DFT results

Zr₃Cu₂AuGa₃Sn₃ (P1̄) by LDA (remark: doubtful: it includes the strain energy of another functional's geometry) => mixing enthalpy with respect to Pmmm ZrAuGaSn and Pmmm ZrCuGaSn 5.858 meV atom⁻¹
Zr₃CuAu₂Ga₃Sn₃ (P1̄) by optB88-vdW (remark: doubtful: it includes the strain energy of another functional's geometry) => mixing enthalpy with respect to Pmmm ZrAuGaSn and Pmmm ZrCuGaSn 3.086 meV atom⁻¹